Simulation summary

* SO2 (Aea2): r²SCAN+rVV10 total magnetic moment per atom 0.00 Bohr magnetons per atom
* TiPd3Pt4 (I4/mmm): r2SCAN total magnetic moment per atom 0.00 Bohr magnetons per atom
* Na3SnBi2 (Cmcm): r2SCAN total magnetic moment per atom 0.00 Bohr magnetons per atom
* SrRhAl4Si2 (R-3m): r2SCAN total magnetic moment per atom 0.00 Bohr magnetons per atom
* monoclinic Ga6La4O15 (#8): r2SCAN total magnetic moment per atom 0.00 Bohr magnetons per atom
* trigonal RbSi2 (#164): rev-vdW-DF2 total magnetic moment per atom 0.00 Bohr magnetons per atom
* rhombohedral InTlO2 (#166): r²SCAN+rVV10 total magnetic moment per atom 0.00 Bohr magnetons per atom
* rhombohedral Sn21Au21Pt4Sc25Sb4 (#160): r²SCAN+rVV10 total magnetic moment per atom 0.00 Bohr magnetons per atom
* rhombohedral Ti3Sc4O12 (#160): r2SCAN total magnetic moment per atom 0.00 Bohr magnetons per atom
* TiMoS4 (P-3m1): rev-vdW-DF2 total magnetic moment per atom 0.00 Bohr magnetons per atom
* hexagonal MnNa6O4 (#186): r2SCAN total magnetic moment per atom 0.00 Bohr magnetons per atom
* cubic RhNbGe (#216): HSEsol total magnetic moment per atom 0.00 Bohr magnetons per atom
* tetragonal Ca2Ba (#139): r2SCAN total magnetic moment per atom 0.00 Bohr magnetons per atom
* orthorhombic AuNaKSb (#59): r²SCAN+rVV10 total magnetic moment per atom 0.00 Bohr magnetons per atom
* CaMg5Pd (Cmcm): r2SCAN total magnetic moment per atom 0.00 Bohr magnetons per atom
* monoclinic Mg2GeS3 (#11): HSE06+D3 total magnetic moment per atom 0.00 Bohr magnetons per atom
* monoclinic nitrosonium hexafluorophosphate (#7): r²SCAN+rVV10 total magnetic moment per atom 0.00 Bohr magnetons per atom
* tetragonal Cu8La3Ca5O16 (#123): r²SCAN+U total magnetic moment per atom 0.00 Bohr magnetons per atom
* tetragonal AlBeIr4HfSc (#123): PBEsol total magnetic moment per atom 0.00 Bohr magnetons per atom
* orthorhombic TaTe5 (#63): rev-vdW-DF2 total magnetic moment per atom 0.00 Bohr magnetons per atom
* monoclinic TaZr3Sc3N8 (#12): r2SCAN total magnetic moment per atom 0.00 Bohr magnetons per atom
* rhombohedral PaNdO4 (#166): r²SCANh (remark: 4f moments left out) total magnetic moment per atom 0.00 Bohr magnetons per atom
* monoclinic Al2Mg4Te7 (#9): r2SCAN total magnetic moment per atom 0.00 Bohr magnetons per atom
* monoclinic Ga3InS5 (#4): r²SCAN+rVV10 total magnetic moment per atom 0.00 Bohr magnetons per atom
* CsTaF6 (R-3): r2SCAN total magnetic moment per atom 0.00 Bohr magnetons per atom
* tetragonal SnZn2GeP4 (#82): HSE06+D3 total magnetic moment per atom 0.00 Bohr magnetons per atom
* triclinic VCuF6 (#2): r2SCAN total magnetic moment per atom 0.00 Bohr magnetons per atom
* triclinic BC20BrF14 (#2): r²SCAN+D4 total magnetic moment per atom 0.00 Bohr magnetons per atom
* orthorhombic Hf3LuC4 (#65): r2SCAN total magnetic moment per atom 0.00 Bohr magnetons per atom
* Na3C6S (Pmmn): r2SCAN total magnetic moment per atom 0.00 Bohr magnetons per atom
* Sc4AlO3 (P63/mmc): r2SCAN total magnetic moment per atom 0.00 Bohr magnetons per atom
* rhombohedral Ir2NbB2 (#160): r2SCAN total magnetic moment per atom 0.00 Bohr magnetons per atom